Simulation summary

Compound & System & Method & Remark & Standard free energy change ΔG° at 25 °C [kJ/mol] \\
\hline
aqueous conversion of [MoO(HPO4)(H2O)4] (distorted octahedral, singlet, ligand bound by 1 phosphoryl O, protonated at phosphoryl O) to [Mo(HPO4)(OH)2(H2O)3] (octahedral, triplet, ligand bound by 1 phosphoryl O, protonated at phosphoryl O) & balanced by liquid water; ligand, in any protonation state: phosphate & LC-ωPBE-D3(BJ)/SMD//B3LYP-D4 with no outer waters & not checked against measurements & -20.0 \\